Within G₀W₀@r2SCAN + r2SCAN+rVV10 relaxation energies, Sn at the Cd position (Sn_Cd) in wurtzite CdS [P63mc] (remark: a charge may not be stable; not converged with the cell's size; not checked against measurements) is found to have an ε(+2/+1) − E_v of 1.57 eV and an ε(+1/0) − E_v of 1.69 eV.

Within DD-RSH-CAM, Y at the Al position (Y_Al) in wurtzite AlN is found to have an ε(+1/0) − E_v of 0.76 eV and a donor ionization energy (+1/0) of 5.64 eV.

Ta at the B position (Ta_B) in Al7BN8 [Cm] (alloy with an ordered atomic arrangement) was studied in r2SCAN with HSE06 band edges (remark: spin-orbit coupling matters here, and is left out; less sure for a partly filled d or f shell; the carriers may be the host's own; a charge may not be stable; the host's gap may be too narrow), where its acceptor ionization energy (0/-1) equals 4.82 eV and its E_c − ε(0/-1) equals 0.26 eV.

Within HSE, an adatom of Ge on free-standing monolayer GeS (puckered) (remark: such values missed their lab check) is found to have an ε(+2/+1) − E_v of 0.34 eV, an E_c − ε(+2/+1) of 2.12 eV, an ε(+2/+1) − E_vac of -5.25 eV, an ε(+1/0) − E_v of 0.82 eV, a donor ionization energy (+1/0) of 1.64 eV and an ε(+1/0) − E_vac of -4.77 eV.

An O–O defect pair (O_i–O_i) in c-In2O3 (lowest-energy configuration for each charge state) was studied in HSEsol (remark: not checked against measurements), where its ε(+1/0) − E_v equals 1.06 eV, its pressure dependence of the (+1/0) level above E_V, d(E_T − E_V)/dP equals -9 meV/GPa and its d[E_C − ε(+1/0)]/dP equals 43 meV/GPa.

F on O's site next to a vacancy of La in hexagonal La2O3 [P-3m1] (in its lowest form at each charge) was studied in r²SCAN (remark: one charge would lose its carrier to a band; not checked against measurements), where its ε(-3/-4) − E_v equals 4.47 eV, its pressure dependence of the (-3/-4) level above E_V, d(E_T − E_V)/dP equals 19 meV/GPa and its d[E_C − ε(-3/-4)]/dP equals -18 meV/GPa.

Within dielectric-dependent range-separated hybrid r2SCAN, an adjacent top–bottom Se vacancy pair in free-standing monolayer 1T-HfSe2 (remark: a shallow level, mostly set by the cell's size; depends on the cell's size; such values missed their lab check) is found to have an ε(+2/+1) − E_v of 1.20 eV, an E_c − ε(+2/+1) of 0.85 eV, an ε(+2/+1) − E_vac of -5.29 eV, an ε(+1/0) − E_v of 1.52 eV, a donor ionization energy (+1/0) of 0.53 eV and an ε(+1/0) − E_vac of -4.97 eV.

Within HSE, interstitial Fe in zinc-blende AlP [F-43m] (remark: a lower state may be missing; less sure for a partly filled d or f shell; this method missed its lab check) is found to have an ε(+2/+1) − E_v of 0.66 eV, an E_c − ε(+2/+1) of 1.63 eV, an ε(+1/0) − E_v of 2.09 eV and a donor ionization energy (+1/0) of 0.20 eV.

Within r²SCAN, nitrogen incorporated in place of oxygen in an amorphous In-Ga-O network (In-to-Ga ratio of 1 to 2) (at an O site originally bonded to Ga at 1.79 Å, Ga at 1.83 Å) (remark: a learned potential made the glass; not checked against measurements, and a related check on crystals missed; one site in one model) is found to have an ε(+1/-1) − E_v of 1.21 eV.

Within r2SCAN+rVV10 with HSE06 band edges + a hydrogenic model with r2SCAN's band mass, La on Sn's site in alpha-SnO [P4/nmm] (remark: an unsure finite-size correction; less sure for a partly filled d or f shell; this method missed its lab check) is found to have an ε(+1/0) − E_v of 0.26 eV and a donor ionization energy (+1/0) of 0.01 eV.

Within r2SCAN with HSE06 band edges, Mo at the Y position (Mo_Y) in Y3Al5O12 garnet (remark: less sure for a partly filled d or f shell; an unsure finite-size correction; the host's gap may be too narrow) is found to have an ε(+3/+2) − E_v of 0.90 eV and an E_c − ε(+3/+2) of 5.35 eV.

Ge substituting for S in free-standing monolayer 1T-SnS2 was studied in rev-vdW-DF2 (remark: such values missed their lab check), where its ε(-1/-2) − E_v equals 1.90 eV, its E_c − ε(-1/-2) equals -0.42 eV and its ε(-1/-2) − E_vac equals -5.04 eV.